First-principles data

With r2SCAN+rVV10, we obtain for Pb2Zn3S2Te3 (R3m) an E_f of -0.5 eV/atom.
Calculations on CdZn3SeTe3 (Pmm2) with PBEsol+SOC yield an electron band mass of 0.06 m_e.
With r2SCAN meta-GGA, we obtain for GaCuBeSe3 (Cm, #8) a bulk modulus of 72 GPa.
With r2SCAN+D3(BJ), we obtain for Bi3LuO4Br4 (I4mm, #107) a volume per atom of 21 Å³/atom.